Simulation summary

The reaction Si(NCO)4 → Si(NCO)3* + NCO* on bare Ru(0001) (1.01 nm² cell, gas at 10 Pa) was studied in transition-state theory on optB88-vdW//r2SCAN+rVV10 (remark: r2SCAN+rVV10 missed its lab check on sticking probabilities; a lower path may exist; the product can fall back, so it assumes a further step that takes 1 s), where its log10 of the net rate per site in s⁻¹, ignoring competing reactions (150 °C) equals -2.6, its log10 of the net rate per site in s⁻¹, ignoring competing reactions (250 °C) equals -1.8, its log10 of the net rate per site in s⁻¹, ignoring competing reactions (350 °C) equals -1.6 and its log10 of the net rate per site in s⁻¹, ignoring competing reactions (450 °C) equals -3.4.

Within RPBE//r2SCAN+rVV10, the reaction Ru(EtCp)* + H2 → RuH* + EtCpH on TiN(111), with a full layer of O in the places of the next N, and H on one O in three, carrying the product of O-H* + Ru(EtCp)2 → O-Ru(EtCp)* + EtCpH (0.93 nm² surface unit cell) (remark: not checked against measurements; a lower path may exist; a structure isn't fully relaxed; its electronic state is in doubt; the precursor's own reaction is doubtful) is found to have a transition-state energy (relative to the separated reactants) of 1.23 eV.

Within transition-state theory on optB88-vdW//r2SCAN+rVV10, the reaction O-[C3H9Si]* + WF6 → O-WF5* + [C3H9Si]F at a full inhibitor layer of (dimethylamino)trimethylsilane (bound by SiMe3(NMe2) + H* → SiC3H9* + C2H7N; 2.7 per nm²) on amorphous Al2O3 with 7.2×10¹⁴ OH/cm² (1.11 nm² supercell, gas pressure 10 Pa) (remark: not checked against measurements; one patch of a glass that a learned potential made; the slab has a lower form; with estimated vibrations) is found to have a log10 of the net rate per site in s⁻¹, ignoring competing reactions (250 °C) of -7.9, a log10 of the net rate per site in s⁻¹, ignoring competing reactions (400 °C) of -6.4 and a log10 of the net rate per site in s⁻¹, ignoring competing reactions (550 °C) of -5.4.

Within transition-state theory on rev-vdW-DF2//r2SCAN+rVV10, the reaction AlMe2(OiPr) → C5H12AlO* + H* (by C-H scission; AlMe2(OiPr) = isopropoxodimethylaluminium) on disordered RuO2 on Ru(0001) with an OH density of 3.8 nm⁻² (ruthenium native-oxide model) (1.57 nm² supercell, gas pressure 10 Pa) (remark: this method missed its lab check on sticking probabilities; a by-product's leaving isn't counted; a lower, reacted state exists; a structure isn't fully relaxed; its electronic state is in doubt; one patch of a glass that a learned potential made; other bonds change too; the adsorbed molecule has a nearly broken bond; the product can fall back, so it assumes a further step that takes 1 s; the reference surface relaxed to a lower form; with estimated vibrations) is found to have a log10 of the net rate per site in s⁻¹, ignoring competing reactions (150 °C) of -11.0, a log10 of the net rate per site in s⁻¹, ignoring competing reactions (250 °C) of -6.4, a log10 of the net rate per site in s⁻¹, ignoring competing reactions (350 °C) of -4.0 and a log10 of the net rate per site in s⁻¹, ignoring competing reactions (450 °C) of -3.4.

Within transition-state theory on r2SCAN+rVV10, the reaction [C6H6N]* + Ru(EtCp)2 → EtCp* + [C6H6N]Ru(EtCp) (Ru(EtCp)2 = bis(ethylcyclopentadienyl)ruthenium) at a full inhibitor layer of aniline (bound by aniline → C6H6N* + ½ H2; 5.4 per nm²), less one molecule per cell, on bare Cu(111) surface (1.48 nm² supercell, gas pressure 10 Pa) (remark: not checked against measurements; a higher saddle may lie on the way; a surface atom is drawn up, over an unknown barrier; an inhibitor lifts off the surface, over an unknown barrier; from a constrained structure, not a true saddle; the products lie above the transition state; with estimated vibrations) is found to have a log10 of the net rate per site in s⁻¹, ignoring competing reactions (150 °C) of -44.1, a log10 of the net rate per site in s⁻¹, ignoring competing reactions (250 °C) of -35.1 and a log10 of the net rate per site in s⁻¹, ignoring competing reactions (350 °C) of -29.0.

The reaction [C4H9S]* + GaMe3 → Me* + [C4H9S]GaMe2 (GaMe3 = trimethylgallium) at a full inhibitor layer of butanethiol (bound by BuSH + OH* → C4H9S* + H2O; 3.3 per nm²) on amorphous HfO2 with 6.7×10¹⁴ OH/cm² (1.19 nm² surface unit cell) was studied in ωB97M-V//r2SCAN+rVV10 (remark: not checked against measurements; from a constrained structure, not a true saddle; one patch of a glass that a learned potential made; the products lie above the transition state), where its transition-state energy (relative to the separated reactants) equals 0.12 eV.

Within transition-state theory on rev-vdW-DF2//r2SCAN+rVV10, dimethylbis(methylcyclopentadienyl)hafnium adsorbed on a full inhibitor layer of butanethiol (bound by BuSH → C4H9S* + ½ H2; 6.1 per nm²), less one molecule per cell, on bare W(110) (1.48 nm² cell, gas at 10 Pa) (remark: not checked against measurements; the reference layer relaxed to a lower form; with estimated vibrations) is found to have a log10 of the equilibrium fractional coverage by the intact molecule, ignoring reactions (250 °C) of -9.8.

Within transition-state theory on rev-vdW-DF2//r2SCAN+rVV10, H2 adsorbed on a full inhibitor layer of (dimethylamino)dimethyl(octyl)silane (bound by SiMe2(nOct)(NMe2) + H* → SiC10H23* + C2H7N; 2.8 per nm²) on amorphous SiO2 with 4.1×10¹⁴ OH/cm² (1.45 nm² supercell, gas pressure 10 Pa) (remark: r2SCAN+rVV10 missed its lab check on layers' densities and losses; one patch of a glass that a learned potential made; the reference surface relaxed to a lower form; the slab has a lower form) is found to have a log10 of the equilibrium fractional coverage by the intact molecule, ignoring reactions (250 °C) of -9.2.

MoF6 adsorbed on a full inhibitor layer of pyridine (bound by pyridine → C5H4N* + ½ H2; 4.6 per nm²), less one molecule per cell, on bare Mo(110) surface (1.54 nm² surface unit cell) was studied in r2SCAN+rVV10 (remark: not checked against measurements; the inhibitors move aside, over an unknown barrier), where its molecular adsorption energy (negative if bound) equals -3.09 eV.